Ga$_2$AlPAs$_2$ (Cm, monoclinic) was studied in PET-OMat-S (machine-learned potential), where its V/N equals 22.7 Å³ per atom.